compound; space group; system; method; result
ScMgLa2; Pmm2; -; MS0; "D(E) averaged from about 0.2 eV below to about 0.2 eV above EF 1.356 states/eV per atom; ⟨vF⟩ 2.389 10⁵ m/s"
Rh3V2Mg; No. 123; -; HSE06; "D(E) averaged from about 0.2 eV below to about 0.2 eV above EF 0.690 states/eV per atom; G_Hill 56.37 GPa; Young's modulus (Voigt–Reuss–Hill average) 151.6 GPa; elastic stiffness constant C11 222.5 GPa; elastic stiffness constant C12 160.2 GPa; elastic stiffness constant C13 117.2 GPa"
BaPd2Sn2; C2/m; +2.4% uniaxial strain along [100]; LDA; D(E) averaged from about 0.2 eV below to about 0.2 eV above EF 0.551 states/eV per atom
Ru2WNbTa2; No. 65; +3% uniaxial deformation along [001]; r²SCAN+SOC; D(E) averaged from about 0.2 eV below to about 0.2 eV above EF 0.613 states/eV per atom
Zn2Au2LaB; No. 123; -; AM05; D(E) averaged from about 0.2 eV below to about 0.2 eV above EF 0.604 states/eV per atom
AlPd2Y3; No. 123; -; r²SCAN+SOC; D(E) averaged from about 0.2 eV below to about 0.2 eV above EF 0.553 states/eV per atom
MgPt2Ga; I4/mmm; -; WC; "D(E) averaged from about 0.2 eV below to about 0.2 eV above EF 0.212 states/eV per atom; ⟨vF⟩ 10.79 10⁵ m/s; direction-averaged ωp 6.781 eV; ωp (basal plane) 5.234 eV; intraband plasma frequency ωp (E ∥ c) 9.119 eV; orientationally averaged ρλ figure of merit 12.30 10⁻¹⁶ Ω m²"
AuPtTi; No. 107; -; rev-vdW-DF2; "D(E) averaged from about 0.2 eV below to about 0.2 eV above EF 0.482 states/eV per atom; ⟨vF⟩ 3.971 10⁵ m/s"
ZnNiPdCa2; No. 44; pressurized to 5 GPa; r2SCAN; D(E) averaged from about 0.2 eV below to about 0.2 eV above EF 0.439 states/eV per atom
MoRe2S4Se2; No. 187; -; r²SCAN+D3(BJ); "D(E) averaged from about 0.2 eV below to about 0.2 eV above EF 0.425 states/eV per atom; spin polarisation near the Fermi level 64.15 %; largest atomic spin magnetic moment 0.602 μ_B"
Ga2VTi3N2; No. 156; -; r²SCAN+SOC; D(E) averaged from about 0.2 eV below to about 0.2 eV above EF 0.512 states/eV per atom
Ti3Sn; Pm-3m; -1.6% biaxial strain in the (001) plane; BEEF-vdW; "D(E) averaged from about 0.2 eV below to about 0.2 eV above EF 1.483 states/eV per atom; ⟨vF⟩ 1.905 10⁵ m/s; energy relative to the unstrained structure 1.666 meV per atom; mean in-plane stress (negative in compression) -0.834 GPa"